Simulation summary

Compound, Symmetry, Case, Functional, Remark, Enthalpy of formation [eV/atom], experiment
CuNbO3, R3c, -, r²SCAN, -, -2.15, -
B20 NiSi, -, -, optB86b-vdW, -, -0.39, "NiSi (Pnma): formation enthalpy = -21.41 kcal/mol, or -0.4642 eV/atom (298 K)"
Ga2Te2S, -, atomically thin sheet, GGA-PBEsol, doubtful: it includes the strain energy of another functional's geometry, -0.20, -
BaSrZrRuO6, Pmmm, -, GGA-PBE, doubtful, -2.52, -
Zr2Au2In, P4/mbm, -, MACE-MPA-0 (machine-learned potential), -, -0.48, -
Li3LaPSb, P3m1, -, PW91, doubtful: it includes the strain energy of another functional's geometry, -0.95, -
Ca2PbSnO6, P4/mmm, -, GGA-PBE, -, -1.64, -
TlAlBi2, P4/mmm, -, PET-OMAD-S (machine-learned potential), -, 0.15, -
Na2S, P63/mmc, -, PET-OMAD-S (machine-learned potential), -, -0.99, Na2S (Fm-3m): formation enthalpy = -373.2 kJ/mol (298 K)
TiSiO4, Cmmm, -, r²SCAN, -, -3.04, -
GaAlN2, P3m1, P3m1 order with 33% unlike pairs, PET-OMat-S (machine-learned potential), -, -0.99, -
SiZrO4, P-4m2, -, GGA-PBEsol, -, -2.70, "SiZrO4 (zircon, I41/amd): formation enthalpy = -2033.4 kJ/mol (298 K)"